crystal & symmetry & case & method & remark & work function [eV] \\
\hline
monoclinic Ag$_{2}$Pd$_{5}$ (100) surface & No. 15 & 12.3 Å slab & DFT (LDA) & - & 5.10 \\
Sr6Rh2Ag & P-31m & (10-11) surface, 9.5 Å film & r2SCAN+SOC & - & 2.43 \\
rhombohedral CuSr$_{2}$Ba (11$\bar{2}$0) surface & No. 166 & 4.3 Å slab & r2SCAN+SOC & - & 2.49 \\
tetragonal ordered In$_{0.8}$Al$_{0.2}$As (100) surface & No. 82 & 4.7 Å slab & BEEF-vdW & doubtful & 4.47 \\
orthorhombic AlCuNi (001) surface & No. 63 & 9.5 Å slab & EV93 & - & 4.23 \\
orthorhombic PtPd$_{2}$Ge$_{2}$ (010) surface & No. 36 & 20.4 Å slab & rev-vdW-DF2 & - & 4.75 \\
orthorhombic Al$_{2}$Au$_{3}$ (100) surface & No. 62 & 17.9 Å slab & DFT-PBEsol & - & 4.42 \\
tetragonal SnIn$_{2}$ZnSr (100) surface & No. 107 & 9.5 Å slab & DFT-HSE06 & - & 3.92 \\
rhombohedral Zn$_{2}$MgSr (11$\bar{2}$0) surface & No. 166 & 6.9 Å slab & DFT (LDA) & - & 2.95 \\
tetragonal PdLaSb$_{2}$ (100) surface & No. 129 & 6.7 Å slab & DFT-r2SCAN & - & 3.97 \\
Cr3C2 & R-3c & (0001) surface, 4.5 Å film & DFT (LDA) & - & 5.82 \\
tetragonal Rh$_{2}$BaGe$_{2}$ (101) surface & No. 139 & 3.9 Å slab & BEEF-vdW & - & 4.40 \\
tetragonal Ir$_{2}$TiScLa (100) surface & No. 119 & 4.3 Å slab & r2SCAN+D3(BJ)-ATM & - & 3.03 \\
monoclinic InCuPd$_{4}$ (100) surface & No. 12 & 12.5 Å slab & DFT-HSE06 & - & 4.37 \\
orthorhombic IrLaCa$_{2}$ (100) surface & No. 62 & 3.8 Å slab & DFT-r2SCAN & - & 2.64 \\
trigonal NiCo$_{3}$Ru$_{2}$ (11$\bar{2}$0) surface & No. 156 & 6.5 Å slab & DFT-PBEsol & - & 4.56 \\
tetragonal ZnPtRhTi (100) surface & No. 119 & 6.0 Å slab & DFT-HSE06 & - & 4.47 \\
Y6FeSn2 & P-62m & (10-10) surface, 20.9 Å film & DFT-PBEsol & - & 3.19 \\
hexagonal AuV$_{4}$SiC$_{2}$ (11$\bar{2}$0) surface & No. 187 & 7.3 Å slab & DFT-PBEsol & - & 4.16 \\
cubic TiNaCs$_{2}$Cl$_{6}$ (110) surface & No. 225 & 10.9 Å slab & DFT-PBEsol & - & 3.89 \\
AgCu3 & - & (110) film, about 8 Å thick ({100} on the underlying cubic axes), with In for the outermost Ag & DFT-HSE06 & - & 4.38 \\
orthorhombic SnNi$_{2}$As (001) surface & No. 59 & 6.5 Å slab & DFT-PBEsol & - & 3.94 \\
monoclinic AlZn$_{2}$Ba$_{2}$ (010) surface & No. 12 & 4.9 Å slab & DFT-PBEsol & - & 2.29 \\
tetragonal Al$_{3}$Co$_{2}$ (101) surface & No. 139 & 8.6 Å slab & DFT (LDA) & - & 4.24 \\